Calculated properties

10H-ZnS by DFT (PBEsol) => lowest zone-center optical phonon frequency (negative if imaginary) 27.29 cm-1, one-third of the trace of the high-frequency dielectric tensor 6.083, polarization-averaged long-wavelength refractive index 2.466, double refraction (n<sub>e</sub> − n<sub>o</sub>) 0.004 [experimental value: ZnS (phase not stated): electronic permittivity = 5.1 (from n squared); ZnS (wurtzite, P63mc): size of the birefringence = 0.004 (single crystal, at 1400 nm); ZnS (zincblende, F-43m): refractive index = 2.4 (300 K)]
Cr1 V7 in I4/mmm, biaxially strained by +1.5% in the (001) plane by DFT (r2SCAN) => average DOS within approximately ±0.2 eV of the Fermi level 1.557 states/eV per atom, strain energy 5.105 meV/atom, mean in-plane stress σ<sub>∥</sub> (positive = tensile) 4.047 GPa